DFT results

Formula & System & Functional & Remark & Thermochemical reaction threshold ΔE(0 K) [eV] \\
\hline
gas-phase ion-pair formation e⁻ + NMe2Pr → (CH3)2NCHCH2CH3⁺ + H⁻ + e⁻ & parent molecule: N,N-dimethylpropylamine & r2SCAN-D4//ωB97X-D3(BJ) & not checked against measurements & 8.15 \\
the gas-phase dissociative electron attachment e⁻ + SiOF(OH) → SiF(OH)⁻ + O & - & PBE0-D3(BJ)//ωB97X-D3(BJ) & not checked against measurements & 5.28 \\
the gas-phase dissociative ionization e⁻ + MoHCl → MoCl + H⁺ + 2 e⁻ & - & PBE0-D3(BJ)//ωB97X-D3(BJ) & not checked against measurements & 16.00 \\
the gas-phase dissociative electron attachment e⁻ + As(NMe2) → As⁻ + NMe2 & - & CCSD(T)//ωB97X-D3(BJ) & not checked against measurements; a ground state's spin is unsure & 1.39 \\
dissociative ionization of gaseous BaO by electron impact to form Ba⁺ + O + 2 e⁻ & - & r2SCAN-D4//ωB97X-D3(BJ) & not checked against measurements & 11.14 \\
gas-phase dissociative ionization e⁻ + EtNH2 → NHEt + H⁺ + 2 e⁻ & parent molecule: ethylamine & CCSD(T)//ωB97X-D3(BJ) & - & 17.81 \\
gas-phase electron-impact dissociative ionization HfH4 + e⁻ → H⁺ + HfH3 + 2e⁻ & - & r2SCAN-D4//ωB97X-D3(BJ) & not checked against measurements & 16.87 \\
ionizing electron–MoF5(OH) collision producing MoF5 + OH⁺ + 2e in the gas phase & - & B2GP-PLYP-D3(BJ)//ωB97X-D3(BJ) & not checked against measurements & 15.87 \\
the gas-phase dissociative electron attachment e⁻ + SbH2(NHMe) → SbH2 + NHMe⁻ & - & B2GP-PLYP-D3(BJ)//ωB97X-D3(BJ) & not checked against measurements & 1.94 \\
the gas-phase dissociative electron attachment e⁻ + SiF2(NMe2) → SiF(NMe2) + F⁻ & - & CCSD(T)//ωB97X-D3(BJ) & not checked against measurements & 1.11 \\
electron-induced heterolytic cleavage MnCl2 → MnCl⁺ + Cl⁻ in the gas phase & - & CCSD(T)//ωB97X-D3(BJ) & not checked against measurements & 8.87 \\
gas-phase ion-pair formation e⁻ + GaMe2 → GaMe⁺ + CH3⁻ + e⁻ & - & PBE0-D3(BJ)//ωB97X-D3(BJ) & not checked against measurements & 9.24 \\
VOBr + O⁻ channel of DEA to gaseous VO2Br & - & r2SCAN-D4//ωB97X-D3(BJ) & not checked against measurements & 4.50 \\
gas-phase dissociative electron attachment e⁻ + CoMe(CO)4 → CoMe(CO)3⁻ + CO & - & PBE0-D3(BJ)//ωB97X-D3(BJ) & not checked against measurements; the double hybrid and the other functionals disagree & -0.39 \\
gas-phase electron-impact dissociative ionization e + Fe(CO)2(NO) → Fe(CO)2⁺ + NO + 2e & - & PBE0-D3(BJ)//ωB97X-D3(BJ) & not checked against measurements & 8.63 \\
gas-phase dissociative ionization e⁻ + Sn(SMe)4 → Sn(SMe)3 + SMe⁺ + 2 e⁻ & - & B2GP-PLYP-D3(BJ)//ωB97X-D3(BJ) & not checked against measurements & 11.94 \\